Calculated properties

Zn2PdIrS5 in Pm
functional: r2SCAN+rVV10
density: 5.94 g/cm³
energy above competing phases: 87 meV/atom
cohesive energy: 4.05 eV/atom
states at Fermi level: 0.14 per eV per atom

tetragonal Zn₃AlAs₃ in P4₂/nmc
functional: r2SCAN+rVV10
density: 5.10 g/cm³
energy above competing phases: 25 meV/atom
cohesive energy: 2.86 eV/atom

BaTh2O2N2 in R-3m
functional: r²SCAN
density: 8.83 g/cm³
energy above competing phases: 46 meV/atom
cohesive energy: 6.74 eV/atom

monoclinic MgNi₂Pd₉Te₂ in C2/m
functional: r²SCAN
density: 9.94 g/cm³
energy above competing phases: 55 meV/atom
cohesive energy: 4.01 eV/atom
states at Fermi level: 0.54 per eV per atom

CrTeI in F-43m
functional: r2SCAN+rVV10
density: 5.69 g/cm³
energy above competing phases: -6 meV/atom
cohesive energy: 3.11 eV/atom

S in P21212
functional: rev-vdW-DF2
density: 2.05 g/cm³
measured: S (Fddd): density 2.06 g/cm³ (specific gravity)

triclinic BiInWSe₅ in P1̄
functional: r2SCAN+rVV10
density: 7.46 g/cm³
energy above competing phases: 55 meV/atom
cohesive energy: 3.91 eV/atom

NdMnN2 in Pmmn
functional: r²SCAN
density: 7.33 g/cm³
energy above competing phases: -27 meV/atom

triclinic FeRhO₂(SO₄) in P1̄
functional: r2SCAN+U+rVV10
density: 4.94 g/cm³
energy above competing phases: 28 meV/atom
states at Fermi level: 0.08 per eV per atom

tetragonal SrCaFe₃RuSi₄ in P4/nmm
functional: PBEsol
density: 5.30 g/cm³
energy above competing phases: 79 meV/atom
states at Fermi level: 0.66 per eV per atom

tetragonal La₈Ir₅Cu in I4̄
functional: r²SCAN
density: 9.64 g/cm³
energy above competing phases: 9 meV/atom
cohesive energy: 5.75 eV/atom
states at Fermi level: 0.23 per eV per atom

triclinic PbIrO₄ in P1
functional: r²SCAN
density: 10.08 g/cm³
energy above competing phases: 102 meV/atom
cohesive energy: 4.46 eV/atom
states at Fermi level: 0.30 per eV per atom

orthorhombic Ga₂Ge in Cmcm
functional: r²SCAN
density: 5.82 g/cm³
energy above competing phases: 57 meV/atom
cohesive energy: 3.13 eV/atom
states at Fermi level: 0.10 per eV per atom

monoclinic ScBi₃As₄ in Pc
functional: r2SCAN+rVV10
density: 7.65 g/cm³
energy above competing phases: 55 meV/atom
cohesive energy: 3.39 eV/atom
states at Fermi level: 0.13 per eV per atom

Pb3S in P3
functional: r2SCAN+rVV10
density: 9.43 g/cm³
energy above competing phases: 40 meV/atom
cohesive energy: 3.39 eV/atom
states at Fermi level: 0.28 per eV per atom

orthorhombic InTiWN₂ in Cmcm, no spin
functional: r²SCAN
density: 9.29 g/cm³
cohesive energy: 5.71 eV/atom
states at Fermi level: 0.411 per eV per atom

triclinic Ca₂TaTe₄ in P1̄
functional: r²SCAN
density: 5.85 g/cm³
energy above competing phases: 47 meV/atom
cohesive energy: 4.26 eV/atom
states at Fermi level: 0.18 per eV per atom

rhombohedral Zn₄HfN₄ in R3̄m
functional: r²SCAN
density: 7.36 g/cm³
energy above competing phases: 133 meV/atom
cohesive energy: 3.89 eV/atom
states at Fermi level: 0.18 per eV per atom

tetragonal GaSbO₄ in P4̄2₁m
functional: r²SCAN
density: 6.54 g/cm³
energy above competing phases: -102 meV/atom
cohesive energy: 4.55 eV/atom
measured: GaSbO4 (rutile, P42/mnm): density 6.54 g/cm³

CuIrO2 in P63/mmc
functional: r²SCAN
density: 9.78 g/cm³
cohesive energy: 4.74 eV/atom

trigonal Al₂SnSi₂ in P3̄m1
functional: r²SCAN
density: 3.73 g/cm³
energy above competing phases: 193 meV/atom
cohesive energy: 3.76 eV/atom
states at Fermi level: 0.22 per eV per atom

orthorhombic TiW₂CoB₃ in Cmcm
functional: r²SCAN
density: 11.84 g/cm³
energy above competing phases: 28 meV/atom
cohesive energy: 6.88 eV/atom
states at Fermi level: 0.42 per eV per atom

monoclinic CuAlTe₄ in P2₁/c, no spin
functional: r2SCAN+rVV10
density: 5.52 g/cm³
cohesive energy: 3.19 eV/atom

tetragonal Co₃IrPt₂ in P4/mmm
functional: r²SCAN
density: 15.81 g/cm³
energy above competing phases: 48 meV/atom
cohesive energy: 5.50 eV/atom
states at Fermi level: 0.72 per eV per atom